1. single Ga adatom on freestanding graphene with a trivacancy (V3), at the transition state for passing through: r²SCAN+rVV10 (remark: the path didn't fully converge) normal distance to the central plane of the 2D layer 1.27 Å, Bader partial charge of gallium 0.77 e, shortest Ga-C distance 2.02 Å, deformation energy of the sheet 0.67 eV
2. one Zr atom on free-standing pristine monolayer GaS, at the transition state for passing through: r²SCAN+rVV10 normal distance to the central plane of the 2D layer 0.65 Å, Bader partial charge of zirconium 1.57 e, Hirshfeld magnetic moment of Zr 0.00 μB, total magnetization 0 μB, shortest Zr-Ga distance 2.51 Å, shortest Zr-S distance 2.58 Å
3. single Ag atom on free-standing 1H-MoS₂ monolayer with a double O_S substitution at one S column, at the transition state for passing through: r²SCAN+rVV10 normal distance to the central plane of the 2D layer 0.00 Å, Bader partial charge of silver 0.13 e, Hirshfeld magnetic moment of Ag 0.05 μB, total magnetization 1 μB, shortest Ag-S distance 2.35 Å, shortest Ag-Mo distance 2.43 Å
4. one Ir atom on free-standing monolayer h-BN with a four-atom hole (one N and its three neighbours) whose 6 rim atoms are replaced by O, at the transition state for passing through: r²SCAN+rVV10 normal distance to the central plane of the 2D layer 0.13 Å, Bader partial charge of iridium 0.04 e, Hirshfeld magnetic moment of Ir 0.98 μB, total magnetization 1 μB, shortest Ir-O distance 2.25 Å, deformation energy of the sheet 0.16 eV
5. one Li atom on free-standing monolayer 1H-MoS2 with two S vacancies, one in each face and as close as they can be, at 2% biaxial tension, where it lands: r²SCAN+rVV10 (remark: this method missed its lab check) normal distance to the central plane of the 2D layer 2.52 Å
6. one Cu atom on free-standing monolayer 1H-MoS2 with Nb in place of one Mo, at the transition state for passing through: r²SCAN+rVV10 normal distance to the central plane of the 2D layer 0.00 Å, Bader partial charge of copper 0.29 e, Hirshfeld magnetic moment of Cu 0.00 μB, total magnetization 0 μB, shortest Cu-Nb distance 2.21 Å, shortest Cu-Mo distance 2.21 Å
7. one Li atom on free-standing monolayer h-BN with a single B vacancy, where it lands: r²SCAN+rVV10 (remark: this method missed its lab check) normal distance to the central plane of the 2D layer 1.39 Å
8. single Ca atom on freestanding pristine monolayer HfSe₂ in the 1T phase, at the transition state for passing through: r²SCAN+rVV10 normal distance to the central plane of the 2D layer 0.00 Å, Bader partial charge of calcium 1.34 e, shortest Ca-Se distance 2.80 Å, shortest Ca-Hf distance 2.85 Å, deformation energy of the sheet 4.22 eV
9. In on free-standing 1L h-BN with a V_B whose 3 under-coordinated rim atoms are replaced by O, where it lands: r²SCAN+rVV10 (remark: this method missed its lab check) normal distance to the central plane of the 2D layer 2.55 Å
10. single Ni atom on freestanding graphene with a divacancy whose 4 edge carbons each bind a single H, where it lands: r²SCAN+rVV10 (remark: this method missed its lab check) normal distance to the central plane of the 2D layer 1.19 Å
11. single Ga atom on freestanding pristine monolayer PtSe₂ in the 1T phase, at its deepest site: r²SCAN+rVV10 normal distance to the central plane of the 2D layer 0.84 Å, Bader partial charge of gallium 1.06 e, Hirshfeld magnetic moment of Ga 0.01 μB, total magnetization 1 μB, shortest Ga-Pt distance 2.39 Å, shortest Ga-Se distance 2.41 Å
12. lone magnesium atom on a free-standing one-layer 1T-HfS₂ membrane with two S vacancies, one in each face and as near each other as possible, where it lands: r²SCAN+rVV10 (remark: this method missed its lab check) normal distance to the central plane of the 2D layer 2.06 Å
13. Al single atom on pristine 1H-phase MoSe₂ monolayer, free-standing, at the transition state for passing through: r²SCAN+rVV10 normal distance to the central plane of the 2D layer 0.79 Å, Bader partial charge of aluminum 2.11 e, Hirshfeld magnetic moment of Al 0.06 μB, total magnetization 1 μB, shortest Al-Se distance 2.24 Å, shortest Al-Mo distance 2.47 Å
14. one Rh atom on free-standing monolayer h-BN with a single B vacancy, at 6% biaxial tension, where it lands: r²SCAN+rVV10 (remark: this method missed its lab check) normal distance to the central plane of the 2D layer 0.79 Å
15. lone Au atom on a substrate-free h-BN monolayer having a single vacancy at an B site, at the transition state for passing through: r²SCAN+rVV10 normal distance to the central plane of the 2D layer 0.72 Å, Bader partial charge of gold 0.81 e, Hirshfeld magnetic moment of Au 0.00 μB, total magnetization 0 μB, shortest Au-N distance 1.93 Å, deformation energy of the sheet 1.31 eV
16. one Ag atom on free-standing pristine monolayer h-BN, at the transition state for passing through: r²SCAN+rVV10 normal distance to the central plane of the 2D layer 0.18 Å, Bader partial charge of silver 0.35 e, Hirshfeld magnetic moment of Ag 0.21 μB, total magnetization 1 μB, shortest Ag-N distance 2.02 Å, shortest Ag-B distance 2.05 Å
17. one V atom on free-standing pristine monolayer h-BN, at the transition state for passing through: r²SCAN+rVV10 normal distance to the central plane of the 2D layer 0.20 Å, Bader partial charge of vanadium 1.42 e, Hirshfeld magnetic moment of V 2.00 μB, total magnetization 3 μB, shortest V-N distance 1.82 Å, shortest V-B distance 2.18 Å
18. single Nb atom on a freestanding hexagonal-phase SiO₂ bilayer, pristine, at its deepest site: r²SCAN+rVV10 normal distance to the central plane of the 2D layer 2.62 Å, Bader partial charge of niobium 1.08 e, Hirshfeld magnetic moment of Nb 2.60 μB, total magnetization 3 μB, shortest Nb-O distance 1.95 Å, shortest Nb-Si distance 2.46 Å
19. Ir/1H-MoSe₂ free-standing monolayer with one Se2 double vacancy, both Se atoms of a column removed (one Ir atom), where it lands: r²SCAN+rVV10 (remark: this method missed its lab check) normal distance to the central plane of the 2D layer 1.70 Å
20. single Pb adatom on freestanding graphene with a trivacancy (V3), at the transition state for passing through: r²SCAN+rVV10 normal distance to the central plane of the 2D layer 0.51 Å, Bader partial charge of lead 1.19 e, Hirshfeld magnetic moment of Pb 0.11 μB, total magnetization 0 μB, shortest Pb-C distance 2.12 Å, deformation energy of the sheet 3.08 eV
21. W single atom on pristine 1H-phase WS₂ monolayer, free-standing, at its deepest site: r²SCAN+rVV10 (remark: a lower state that displaces an atom of the sheet isn't counted) normal distance to the central plane of the 2D layer 1.56 Å, Bader partial charge of tungsten 0.87 e, Hirshfeld magnetic moment of W 0.00 μB, total magnetization 0 μB, shortest W-S distance 2.29 Å, shortest W-W distance 2.34 Å
22. lone iridium atom on a free-standing one-layer 1T-HfSe₂ membrane with two Se vacancies, one in each face and as near each other as possible, where it lands: r²SCAN+rVV10 (remark: this method missed its lab check) normal distance to the central plane of the 2D layer 1.47 Å
23. one Ti atom on free-standing pristine graphene, at 4% biaxial tension, where it lands: r²SCAN+rVV10 (remark: this method missed its lab check) normal distance to the central plane of the 2D layer 1.72 Å
24. one Zn atom on free-standing monolayer 1H-MoSe2 with two Se vacancies, one in each face and as close as they can be, at the transition state for passing through: r²SCAN+rVV10 normal distance to the central plane of the 2D layer 0.00 Å, Bader partial charge of zinc -0.16 e, Hirshfeld magnetic moment of Zn 0.13 μB, total magnetization 2 μB, shortest Zn-Mo distance 2.34 Å, deformation energy of the sheet 3.55 eV
25. Au adatom on free-standing DV-graphene with 4 rim C atoms exchanged for O, where it lands: r²SCAN+rVV10 (remark: this method missed its lab check) normal distance to the central plane of the 2D layer 2.35 Å
26. one He atom on free-standing monolayer h-BN with a six-atom hole (one ring) whose 6 rim atoms each carry one H, at the transition state for passing through: r²SCAN+rVV10 d_⊥ from the sheet midplane 0.06 Å, distance to the defect center projected onto the sheet plane 0.12 Å, AIM atomic charge q(He) -0.03 e, smallest separation between the guest helium and any hydrogen atom of the host sheet 1.91 Å, guest-induced pore widening (mean lateral shift of the nearest atoms away from the guest) 0.05 Å, largest shift in position of a sheet atom 0.98 Å
27. one Pt atom on free-standing monolayer 1H-MoS2 with one Mo vacancy, where it lands: r²SCAN+rVV10 (remark: this method missed its lab check) normal distance to the central plane of the 2D layer 0.52 Å
28. one K atom on free-standing monolayer h-BN with a four-atom hole (one N and its three neighbours) whose 6 rim atoms each carry one H, where it lands: r²SCAN+rVV10 (remark: this method missed its lab check) normal distance to the central plane of the 2D layer 3.17 Å
29. single Sb atom on free-standing 1H-MoS₂ monolayer with a double O_S substitution at one S column, where it lands: r²SCAN+rVV10 (remark: this method missed its lab check) normal distance to the central plane of the 2D layer 4.09 Å
30. single Ru atom on suspended 1H-MoS₂ monolayer with a nearest opposite-face pair of S vacancies at 2% biaxial tension, where it lands: r²SCAN+rVV10 (remark: this method missed its lab check) normal distance to the central plane of the 2D layer 1.85 Å
31. one V atom on free-standing graphene with a Stone-Wales defect, at the transition state for passing through: r²SCAN+rVV10 normal distance to the central plane of the 2D layer 0.72 Å, Bader partial charge of vanadium 1.44 e, Hirshfeld magnetic moment of V 1.60 μB, total magnetization 1 μB, shortest V-C distance 1.89 Å, deformation energy of the sheet 7.84 eV
32. single Bi atom on freestanding pristine monolayer TiS₂ in the 1T phase, where it lands: r²SCAN+rVV10 (remark: this method missed its lab check) normal distance to the central plane of the 2D layer 3.07 Å